Relaxed structures from a DFT study of these cases:
- a regular As-As bond with added H and OH near the interface of Al2O3 on As-terminated In0.5Ga0.5As(001)
- a regular As-As bond near the interface of Al2O3 on As-terminated In0.5Ga0.5As(001)

They can include metastable forms and reference structures, such as a clean host or a free molecule. Learned potentials proposed many of the starting structures, and made any amorphous part.

A periodic cell (Al58As56Ga24H6In24O82, charge -1, net moment 1 μB), relaxed in r2SCAN:
250
Lattice="11.849 0 0 0 11.7451 0 -0.5169 -0.4714 31.2563" pbc="T T T"
As 0.917 0.671 0.239
As 4.062 4.817 0.193
As 8.127 7.673 0.285
As 8.352 1.91 0.371
As 10.618 4.766 0.426
H 5.251 5.733 0.425
As 0.621 6.458 0.515
As 3.489 9.333 0.625
As 9.635 9.611 0.658
In 5.818 2.806 1.333
In 5.814 8.699 1.541
In 11.781 2.69 1.57
Ga 2.687 11.459 1.599
Ga 8.671 11.671 1.776
Ga 2.604 5.763 1.891
Ga 8.983 5.858 1.886
In 11.707 8.564 1.892
As 4.176 1.328 2.91
As 7.342 4.286 3.003
As 10.163 1.322 3.209
As 4.199 7.192 3.186
As 7.288 10.148 3.198
As 1.435 4.098 3.257
As 1.419 10.1 3.283
As 10.134 7.237 3.506
Ga 8.686 2.8 4.529
Ga 2.897 2.708 4.588
In 5.742 5.643 4.595
In 5.658 11.664 4.56
In 11.729 5.6 4.742
Ga 2.823 8.633 4.658
Ga 8.654 8.713 4.738
In 11.66 11.566 4.713
As 7.311 1.343 6.036
As 1.481 1.295 6.095
As 4.175 4.194 6.111
As 10.005 4.212 6.12
As 1.446 7.174 6.124
As 7.278 7.176 6.099
As 4.125 10.176 6.099
As 10.036 10.144 6.182
Ga 8.655 -0.104 7.536
In 11.674 2.752 7.512
Ga 2.795 5.696 7.527
In 5.705 8.679 7.533
In 5.761 2.764 7.588
Ga 8.669 5.739 7.552
In 11.658 8.63 7.578
Ga 2.775 11.599 7.6
As 10.046 1.323 8.992
As 1.39 4.27 8.977
As 7.314 4.287 9.05
As 4.122 7.185 8.987
As 10.016 7.198 9.049
As 7.287 10.168 8.992
As 4.134 1.332 9.073
As 1.386 10.131 9.052
Ga 8.714 2.805 10.438
Ga 2.76 8.623 10.449
In 5.734 -0.142 10.52
In 11.602 -0.144 10.488
Ga 2.754 2.854 10.456
In 11.612 5.681 10.461
In 5.685 5.758 10.495
Ga 8.622 8.708 10.458
As 1.335 1.428 11.874
As 7.343 1.395 11.93
As 1.369 7.156 11.898
As 4.143 10.067 11.912
As 9.948 10.178 11.948
As 10.041 4.212 11.967
As 4.087 4.31 11.993
As 7.269 7.237 11.956
Ga 2.741 -0.101 13.158
Ga 8.619 5.698 13.33
In 11.542 8.593 13.265
Ga 8.657 -0.026 13.446
In 5.789 2.89 13.403
In -0.203 2.808 13.51
Ga 2.669 5.745 13.454
In 5.712 8.677 13.514
As 1.187 10.315 14.48
As 4.143 1.289 14.606
As 10.004 7.09 14.756
As 3.953 7.265 14.928
As 7.336 10.252 14.91
As 7.271 4.413 14.966
As 10.036 1.399 15.051
As 1.348 4.273 15.053
Ga 2.569 9.04 15.971
Ga 2.863 2.623 16.195
Ga 8.861 8.748 16.166
In 5.561 -0.101 16.307
In -0.256 11.454 16.363
Ga 8.629 2.943 16.45
In 11.484 5.75 16.474
In 5.473 5.756 16.46
As 0.689 8.005 17.341
As 7.149 7.538 17.497
As 1.923 0.68 17.587
As 4.553 3.583 17.638
As 3.525 10.575 17.595
H 8.382 0.325 17.703
H 8.146 6.407 17.686
As 7.28 1.369 17.773
As 10.607 9.483 17.816
As 10.018 4.439 18.263
H 1.162 7.845 18.772
Al 3.075 3.924 19.427
H 3.605 9.48 19.526
O 9.592 -0.281 19.764
O 1.454 4.613 19.759
O 0.025 1.9 19.89
Al -0.114 3.695 19.878
O 6.885 5.797 19.852
Al 1.612 0.993 20.017
Al 8.643 5.654 19.996
Al 6.951 7.791 19.974
O 4.323 9.201 20.114
O 6.957 9.565 20.09
Al 7.434 1.668 20.242
O 4.48 0.251 20.327
O 2.807 2.382 20.405
O 8.8 7.425 20.433
Al 10.408 1.02 20.494
O 9.114 2.295 20.531
Al 8.291 10.639 20.526
O 3.865 5.105 20.581
Al 5.474 10.602 20.641
O 6.046 2.697 20.758
Al 4.464 1.834 20.861
O 7.086 0.103 20.964
Al 5.516 5.688 20.954
Al 2.16 5.785 21.061
O 1.149 -0.185 21.196
O 5.644 7.416 21.26
O 2.643 7.446 21.408
O 11.188 3.781 21.604
O 8.78 4.922 21.637
O 0.385 6.345 21.584
Al 9.847 8.21 21.688
Al 4.189 8.402 21.82
O -0.302 8.861 21.817
O 9.112 9.836 21.894
Al 9.336 3.27 22.039
O 10.542 0.755 22.272
Al 1.11 7.83 22.349
O 4.915 10.051 22.254
Al 0.647 10.38 22.341
O 4.336 2.631 22.527
Al 6.157 3.251 22.508
O 1.983 4.733 22.534
O 6.267 5.036 22.453
Al 0.172 4.97 22.635
O 7.799 2.514 22.686
Al 7.925 5.862 22.948
Al 2.74 3.254 22.996
O 9.292 7.139 23.022
O 1.946 9.401 22.991
Al 9.71 10.791 23.254
Al 11.425 1.842 23.362
O 1.275 2.389 23.397
O 10.109 2.993 23.703
O 4.104 7.734 23.66
Al 4.875 10.99 23.707
O 5.921 0.778 23.816
O 11.405 10.699 23.803
O 8.529 0.033 24.094
Al 7.503 1.475 24.09
O 1.236 7.305 24.051
O 3.578 0.518 24.217
O 7.084 7.038 24.226
O 11.442 5.166 24.326
O 6.096 3.148 24.352
O 8.31 4.832 24.424
Al 2.633 8.567 24.513
O 6.204 10.068 24.525
Al 4.671 1.924 24.561
Al 8.779 7.705 24.642
O 9.064 9.429 24.559
O 3.259 3.296 24.735
Al 5.374 7.196 24.743
Al 9.959 4.287 24.932
O 3.796 9.955 24.915
O -0.065 1.352 25.042
Al 6.669 4.617 25.149
Al 7.783 10.473 25.105
Al 1.483 2.317 25.312
O 5.112 5.489 25.3
Al 0.799 6.139 25.294
Al -0.157 -0.344 25.404
Al 3.038 -0.329 25.732
O 7.882 1.637 25.899
Al 3.616 4.638 25.891
O 2.43 5.864 25.934
O 1.352 10.725 25.935
O 9.528 6.964 25.991
Al 5.355 9.832 26.084
O 0.931 3.611 26.302
O 5.352 8.065 26.31
O 2.224 8.407 26.283
O 2.463 1.265 26.36
O 4.963 1.977 26.366
O 10.299 -0.007 26.505
O 9.858 3.44 26.474
Al 9.544 1.643 26.634
O 7.16 10.232 26.724
O 6.821 4.072 26.798
Al 6.574 2.31 26.91
O 0.271 6.725 26.875
O 4.448 11.114 26.934
Al 10.566 7.539 27.26
O 11.142 9.235 27.27
Al 1.138 9.523 27.321
O 3.465 3.856 27.512
Al 2.127 6.964 27.462
Al 3.488 2.035 27.608
Al 1.106 3.65 28.026
Al 5.219 7.594 28.036
Al 10.635 10.799 28.027
O 3.832 6.517 28.201
Al 9.698 3.69 28.338
O 9.393 1.914 28.392
Al 6.755 4.84 28.386
O 6.605 6.576 28.437
Al 7.71 10.004 28.386
O 0.481 11.107 28.378
O 8.436 8.45 28.454
O 6.907 2.054 28.601
O 1.786 8.434 28.642
O 1.849 2.121 28.679
O 11.354 4.086 28.732
O 1.65 5.333 28.69
Al 4.771 11.234 28.7
O 8.467 4.895 28.791
O 10.35 6.734 28.847
O 4.723 9.133 28.775
O 9.079 11.098 28.785
O 4.457 1.335 28.943
Al 3.606 4.93 29.02
Al 8.451 6.831 29.134
O 6.555 11.173 29.109
O 5.393 4.132 29.229
O 2.991 11.024 29.209
Al 8.056 0.804 29.31
Al 1.553 0.431 29.378
Al -0.087 5.723 29.378
Al 3.076 9.254 29.572
Al 5.591 2.403 29.815
H 9.538 9.366 30.49

A periodic cell (Al58As56Ga24H6In24O82, charge -2), relaxed in r2SCAN:
250
Lattice="11.849 0 0 0 11.7451 0 -0.5169 -0.4714 31.2563" pbc="T T T"
As 3.951 4.686 0.073
As 0.972 0.601 0.274
As 8.18 7.624 0.32
As 8.79 1.708 0.443
As 10.64 4.735 0.431
H 5.235 5.409 0.424
As 0.632 6.42 0.514
As 3.567 9.356 0.613
As 9.714 9.534 0.696
In 6.327 2.567 1.2
In 11.662 2.566 1.54
In 5.877 8.656 1.533
Ga 2.814 11.492 1.613
Ga 2.625 5.655 1.828
Ga 9.051 5.814 1.927
In 11.807 8.53 1.902
Ga 8.842 11.566 1.895
As 4.364 1.35 2.851
As 7.445 4.213 3.026
As 4.233 7.116 3.128
As 1.439 4.002 3.209
As 7.344 10.083 3.237
As 1.518 10.083 3.283
As 10.254 1.247 3.388
As 10.22 7.209 3.526
Ga 2.995 2.684 4.514
Ga 8.762 2.766 4.606
In 5.792 5.589 4.551
Ga 2.895 8.574 4.634
In 5.705 11.63 4.556
In -0.043 5.534 4.729
Ga 8.711 8.655 4.76
In -0.062 11.486 4.808
As 1.603 1.276 6.108
As 7.354 1.294 6.069
As 4.228 4.162 6.1
As 1.506 7.13 6.12
As 7.323 7.112 6.101
As 4.186 10.125 6.101
As 10.081 4.195 6.167
As 10.091 10.083 6.221
In -0.095 2.705 7.509
Ga 2.851 5.659 7.522
In 5.763 8.632 7.53
In 5.8 2.728 7.589
Ga 8.722 5.708 7.572
In 11.716 8.567 7.593
Ga 2.855 11.559 7.609
Ga 8.709 11.601 7.554
As 10.102 1.296 9.002
As 1.447 4.236 8.991
As 4.166 7.155 8.999
As 7.332 10.128 9.01
As 4.188 1.301 9.102
As 7.354 4.252 9.062
As 10.06 7.164 9.081
As 1.44 10.095 9.056
Ga 8.758 2.776 10.446
Ga 2.8 2.822 10.473
In 11.655 5.636 10.47
In 5.729 5.728 10.5
Ga 2.799 8.592 10.462
Ga 8.666 8.68 10.476
In 5.786 11.571 10.537
In 11.652 11.565 10.486
As 1.366 1.402 11.888
As 1.388 7.132 11.914
As 4.178 10.043 11.931
As 7.384 1.373 11.954
As 10.072 4.186 11.99
As 4.122 4.294 12.007
As 7.301 7.214 11.974
As 9.989 10.161 11.96
Ga 2.767 -0.128 13.169
Ga 8.647 5.678 13.345
In 11.558 8.569 13.286
In 5.823 2.878 13.413
Ga 8.701 -0.049 13.461
In -0.177 2.775 13.525
Ga 2.696 5.727 13.459
In 5.744 8.654 13.533
As 1.213 10.284 14.498
As 4.162 1.282 14.607
As 10.009 7.075 14.792
As 3.98 7.231 14.94
As 7.386 10.228 14.927
As 7.301 4.4 14.991
As 10.061 1.382 15.081
As 1.372 4.253 15.061
Ga 2.605 9.018 15.987
Ga 2.878 2.603 16.203
In 5.593 -0.106 16.29
Ga 8.857 8.684 16.252
In -0.243 11.418 16.376
Ga 8.653 2.938 16.471
In 5.506 5.73 16.489
In 11.519 5.742 16.475
H 5.913 8.858 17.168
As 0.72 7.989 17.367
As 6.88 7.748 17.507
As 1.928 0.669 17.59
As 3.552 10.583 17.594
H 8.384 0.33 17.73
As 4.552 3.57 17.658
As 7.282 1.374 17.779
As 10.633 9.456 17.859
As 9.986 4.5 18.257
H 1.194 7.811 18.796
Al 3.051 3.96 19.416
H 3.607 9.508 19.519
O 1.431 4.654 19.743
O 9.582 -0.248 19.77
O 6.887 5.835 19.826
O -0.001 1.946 19.863
Al -0.142 3.742 19.868
Al 1.582 1.031 20.009
Al 8.637 5.69 20.016
Al 6.929 7.832 19.974
O 4.314 9.245 20.128
O 6.948 9.607 20.117
Al 7.41 1.708 20.243
O 4.466 0.293 20.339
O 2.778 2.418 20.387
O 8.781 7.467 20.419
Al 10.388 1.065 20.491
O 9.086 2.338 20.527
Al 8.276 10.686 20.541
O 3.845 5.152 20.555
Al 5.461 10.645 20.657
O 6.026 2.739 20.753
Al 4.438 1.883 20.851
Al 5.507 5.718 20.925
O 7.07 0.147 20.975
Al 2.139 5.834 21.042
O 1.106 -0.137 21.193
O 5.627 7.443 21.253
O 2.622 7.495 21.394
O 11.166 3.822 21.595
O 0.36 6.392 21.559
O 8.764 4.964 21.653
Al 9.819 8.254 21.686
Al 4.175 8.438 21.822
O -0.334 8.905 21.806
O 9.086 9.88 21.91
Al 9.308 3.301 22.044
O 10.523 0.823 22.263
Al 1.086 7.881 22.329
O 4.899 10.088 22.266
Al 0.597 10.43 22.341
O 6.245 5.072 22.431
O 4.307 2.694 22.507
Al 6.129 3.29 22.507
O 1.962 4.793 22.518
Al 0.147 5.021 22.619
O 7.771 2.554 22.695
Al 2.721 3.319 22.995
Al 7.888 5.902 22.958
O 9.251 7.194 23.022
O 1.905 9.455 22.983
Al 11.403 1.9 23.35
Al 9.65 10.812 23.296
O 1.248 2.465 23.382
O 10.083 3.043 23.701
O 4.071 7.777 23.654
Al 4.839 11.043 23.712
O 5.879 0.833 23.816
O 11.354 10.738 23.808
O 1.206 7.35 24.024
O 8.49 0.096 24.118
Al 7.452 1.537 24.12
O 3.544 0.574 24.214
O 7.041 7.091 24.206
O 6.07 3.19 24.349
O 11.398 5.224 24.301
O 8.273 4.879 24.437
Al 2.593 8.617 24.506
O 6.164 10.138 24.544
Al 4.638 1.977 24.586
Al 8.722 7.761 24.64
O 9.005 9.488 24.573
O 3.238 3.356 24.728
Al 5.337 7.23 24.739
Al 9.932 4.328 24.934
O 3.753 10.006 24.909
O -0.077 1.393 25.012
Al 7.734 10.543 25.142
Al 6.644 4.635 25.181
Al 1.443 2.378 25.294
O 5.093 5.524 25.313
Al 0.766 6.186 25.267
Al -0.197 -0.287 25.405
Al 2.996 -0.272 25.727
O 7.798 1.661 25.947
Al 3.576 4.695 25.898
O 2.398 5.928 25.902
O 1.312 10.785 25.934
O 9.457 7.032 26
Al 5.306 9.879 26.097
O 2.421 1.329 26.336
O 0.876 3.684 26.261
O 5.315 8.109 26.291
O 2.174 8.468 26.271
O 4.918 2.062 26.388
O 10.259 0.063 26.498
O 9.81 3.476 26.471
Al 9.466 1.69 26.661
O 7.103 10.268 26.749
O 6.808 4.098 26.824
O 0.221 6.793 26.823
O 4.409 11.185 26.92
Al 6.516 2.345 27.008
Al 10.531 7.592 27.246
O 11.092 9.294 27.254
Al 1.092 9.586 27.323
Al 2.072 7.023 27.446
O 3.349 3.919 27.512
Al 3.405 2.102 27.607
Al 1.075 3.728 27.991
Al 5.185 7.642 28.019
Al 10.578 10.852 28.021
O 3.783 6.587 28.159
O 9.311 1.981 28.404
Al 9.656 3.743 28.353
Al 6.72 4.901 28.398
O 6.573 6.636 28.429
Al 7.649 10.062 28.416
O 0.424 11.164 28.369
O 8.38 8.515 28.506
O 1.759 2.166 28.65
O 1.579 5.44 28.641
O 1.742 8.494 28.633
Al 4.716 -0.43 28.694
O 6.819 2.129 28.72
O 11.318 4.145 28.706
O 4.692 9.19 28.732
O 8.435 4.958 28.798
O 10.324 6.796 28.837
O 9.02 11.159 28.758
O 4.367 1.401 28.924
Al 3.54 5.03 29.027
Al 8.423 6.884 29.15
O 6.494 11.245 29.127
O 5.308 4.235 29.167
O 2.942 11.063 29.184
Al 1.503 0.476 29.381
Al 7.99 0.854 29.366
Al -0.128 5.774 29.384
Al 3.053 9.297 29.557
Al 5.393 2.539 29.86
H 9.556 9.374 30.526

A periodic cell (Al58As56Ga24H6In24O82, charge -2), relaxed in r2SCAN:
250
Lattice="11.849 0 0 0 11.7451 0 -0.5169 -0.4714 31.2563" pbc="T T T"
As 0.914 0.725 0.23
As 7.96 2.117 0.163
As 4.169 4.747 0.207
As 8.129 7.761 0.27
As 10.674 4.873 0.416
H 5.269 5.783 0.372
As 0.7 6.535 0.483
As 3.47 9.361 0.642
As 9.625 9.721 0.621
In -0.019 2.779 1.55
In 5.763 2.973 1.633
In 5.807 8.75 1.551
Ga 2.666 11.49 1.595
Ga 8.545 0.05 1.693
Ga 2.653 5.753 1.889
Ga 9.032 5.966 1.875
In 11.726 8.641 1.869
As 4.146 1.339 2.981
As 10.102 1.415 3.088
As 7.413 4.437 3.102
As 4.216 7.218 3.183
As 7.289 10.215 3.182
As 1.455 4.142 3.281
As 1.421 10.16 3.304
As 10.175 7.324 3.509
In 5.695 -0.04 4.618
Ga 8.722 2.86 4.567
Ga 2.893 2.754 4.654
In 5.755 5.746 4.687
Ga 2.845 8.673 4.672
In 11.614 11.658 4.656
In 11.763 5.675 4.765
Ga 8.69 8.793 4.753
As 1.466 1.327 6.104
As 7.359 1.395 6.07
As 10.066 4.257 6.141
As 7.335 7.26 6.144
As 4.175 10.187 6.123
As 4.212 4.228 6.153
As 1.497 7.216 6.159
As 10.078 10.214 6.194
Ga 8.711 -0.054 7.595
In -0.122 2.812 7.585
In 5.81 2.807 7.65
Ga 2.845 5.735 7.594
Ga 8.725 5.784 7.592
In 5.77 8.738 7.629
In 11.714 8.694 7.616
Ga 2.81 11.622 7.607
As 10.113 1.363 9.045
As 1.459 4.304 9.049
As 4.194 7.21 9.047
As 4.188 1.33 9.087
As 7.379 4.332 9.086
As 10.094 7.231 9.074
As 1.468 10.165 9.082
As 7.38 10.213 9.072
In -0.138 -0.095 10.538
Ga 2.828 2.843 10.519
Ga 8.776 2.85 10.505
In -0.159 5.743 10.547
Ga 2.844 8.663 10.527
Ga 8.741 8.737 10.55
In 5.799 -0.108 10.602
In 5.761 5.783 10.585
As 1.43 1.432 11.974
As 7.433 1.418 11.988
As 10.128 4.24 12.02
As 4.189 4.265 12.033
As 1.47 7.195 11.97
As 7.354 7.276 12.016
As 4.239 10.082 11.998
As 10.143 10.182 12.008
Ga 2.846 -0.103 13.294
Ga 8.713 5.737 13.396
Ga 8.818 -0.018 13.464
In 5.86 2.85 13.529
Ga 2.788 5.724 13.492
In -0.084 8.684 13.456
In -0.124 2.835 13.607
In 5.82 8.696 13.655
As 4.175 1.312 14.773
As 10.095 7.163 14.799
As 1.446 10.326 14.777
As 7.475 10.343 14.915
As 7.365 4.426 15.017
As 4.052 7.204 14.963
As 10.143 1.387 15.121
As 1.429 4.326 15.106
Ga 8.961 8.837 16.212
Ga 2.896 9.03 16.295
In 5.626 -0.13 16.406
Ga 2.822 2.635 16.381
Ga 8.715 2.948 16.487
In 5.599 5.784 16.549
In 11.559 5.817 16.51
In -0.053 -0.155 16.588
As 7.258 7.596 17.55
As 0.812 8.031 17.46
As 4.83 9.535 17.624
As 2.143 0.696 17.728
As 4.591 3.604 17.731
H 8.434 0.356 17.766
As 7.328 1.397 17.81
H 8.378 6.531 17.867
As 10.716 9.523 17.888
As 10.041 4.487 18.253
H 1.125 7.745 18.919
Al 3.028 3.882 19.458
H 3.174 8.977 19.505
O 1.402 4.57 19.773
O 9.537 11.395 19.805
O -0.055 1.893 19.899
Al -0.174 3.677 19.866
Al 8.579 5.759 19.899
O 6.808 5.888 19.872
Al 1.535 1.021 20.04
Al 6.846 7.886 19.965
O 6.74 9.681 20.146
O 4.628 0.341 20.236
Al 7.431 1.753 20.273
O 3.481 9.37 20.326
Al 4.977 10.409 20.306
Al 10.3 1.048 20.4
O 9.11 2.394 20.47
O 8.685 7.508 20.49
O 3.789 5.075 20.625
Al 8.124 10.707 20.591
O 2.756 2.416 20.661
Al 4.512 1.876 20.849
O 6.053 2.802 20.767
Al 5.411 5.756 20.923
Al 2.067 5.708 21.09
O 5.378 7.515 21.102
O 1.062 -0.165 21.219
O 7.359 0.341 21.257
O 8.773 4.953 21.534
O 2.51 7.33 21.501
O 11.173 3.722 21.622
O 0.268 6.279 21.636
Al 9.726 8.252 21.764
O 11.462 8.823 21.842
Al 3.933 8.427 21.877
O 9.011 9.87 21.948
Al 9.327 3.316 22.011
O 4.766 10.059 22.123
O 10.431 0.871 22.22
Al 0.625 10.327 22.292
O 6.229 5.123 22.423
Al 0.985 7.756 22.389
Al 6.156 3.318 22.528
O 4.389 2.596 22.556
O 1.915 4.66 22.551
O 7.799 2.592 22.706
Al 0.127 4.904 22.675
Al 2.691 3.123 22.79
Al 7.917 5.811 22.85
O 1.905 9.347 22.963
Al 9.743 11.104 22.952
O 9.118 7.152 23.067
Al 11.382 1.914 23.318
O 1.247 2.29 23.334
Al 4.868 10.985 23.586
O 10.096 3.059 23.705
O 4.004 7.725 23.682
O 11.329 10.747 23.691
O 5.926 0.773 23.826
Al 7.556 1.365 23.957
O 8.54 -0.108 24.082
O 3.567 0.507 24.144
O 1.128 7.336 24.123
O 8.304 4.824 24.32
O 6.028 3.261 24.358
O 11.435 5.158 24.357
O 6.153 9.991 24.422
Al 4.644 1.951 24.463
O 6.949 6.799 24.465
Al 2.548 8.573 24.523
O 3.153 3.246 24.649
Al 5.217 7.173 24.806
Al 8.684 7.473 24.789
O 8.969 9.138 24.93
O 3.746 9.953 24.86
O -0.148 1.381 25.01
Al 9.907 4.371 24.955
Al 6.608 4.828 25.043
Al 7.76 10.311 25.034
Al 1.476 2.313 25.239
Al -0.219 -0.34 25.309
O 4.937 5.483 25.31
Al 0.742 6.129 25.343
Al 2.992 -0.334 25.65
O 7.943 1.696 25.727
Al 3.497 4.569 25.821
O 1.28 10.697 25.86
O 2.37 5.854 25.969
O 9.585 6.623 26.016
Al 5.294 9.852 26.005
O 2.417 1.234 26.31
O 4.927 1.98 26.282
O 0.932 3.58 26.287
O 5.252 8.092 26.338
O 2.199 8.407 26.301
O 10.284 -0.024 26.462
Al 9.568 1.657 26.534
O 9.847 3.462 26.462
Al 6.578 2.418 26.614
O 6.819 4.189 26.685
O 7.041 10.276 26.658
O 4.364 11.092 26.904
O 0.259 6.688 26.972
Al 10.512 7.484 27.263
O 11.107 9.179 27.262
Al 1.094 9.513 27.3
Al 3.495 1.987 27.529
O 3.444 3.81 27.471
Al 2.118 6.966 27.473
Al 1.085 3.597 28.009
Al 10.6 10.769 27.954
Al 5.17 7.603 28.054
O 9.391 1.89 28.329
O 6.905 2.016 28.295
Al 9.67 3.681 28.28
Al 6.738 4.851 28.305
O 3.801 6.502 28.251
O 8.424 8.416 28.33
Al 7.673 9.979 28.275
O 0.446 11.071 28.357
O 6.565 6.584 28.455
O 1.836 2.076 28.649
O 1.76 8.433 28.65
O 11.327 4.065 28.71
O 1.663 5.239 28.734
O 9.038 11.073 28.717
Al 4.743 11.2 28.656
O 8.434 4.877 28.779
O 4.69 9.136 28.815
O 4.454 1.313 28.906
O 10.31 6.721 28.879
Al 3.589 4.861 28.966
Al 7.997 0.8 29.113
Al 8.421 6.826 29.115
O 6.54 11.153 29.052
O 5.415 4.076 29.17
O 2.964 11.023 29.213
Al 1.524 0.41 29.336
Al -0.097 5.703 29.331
Al 5.712 2.336 29.595
Al 3.036 9.261 29.58
H 9.539 9.418 30.446
